First-principles data

Formula	Symmetry	Case	measured	Theory	Computed energy gap [eV]
GaCoU	No. 189	-	band gap = 0 eV (ZrNiAl type, a metal, no gap)	DFT (PBEsol)	0.00
Li2CdSiS2Se2	Cc	-0.75% biaxial strain in the (001) plane	-	r2SCAN meta-GGA	2.53
RhCo4RuMoTa	No. 38	-	-	HSE06 hybrid DFT	0.00
PdNbSi	No. 62	-1% equibiaxial strain in (001)	-	DFT-LDA	0.00
Ag3ZnCu2Gd6	No. 107	-	-	HSE06 hybrid DFT	0.00
In2NiO4 spinel	-	nonmagnetic calculation	-	BLYP	0.00
TiIr4Ge3	I4/mmm	-	-	DFT-LDA	0.00
HfTe2	P63mc	-	-	optB88-vdW	0.00
V6Ga2C	I4/mmm	-1.5% biaxial strain in the (100) plane	-	r2SCAN meta-GGA	0.00
ordered CdS0.4Se0.2Te0.4	No. 8	-	-	HSE06 hybrid DFT	1.32
NbLaPb2O6	No. 12	-	-	DFT-LDA	1.88
InHgPdPt	No. 47	at a pressure of 4 GPa	-	WC	0.00
SnScN2	No. 123	-	-	r2SCAN meta-GGA	0.00
monoclinic BiBaO3	No. 12	-	-	BLYP	0.00
C22Cl14	C2/m	-	-	ωB97X	6.69
ScSiO	No. 166	-	-	vdW-DF2	0.21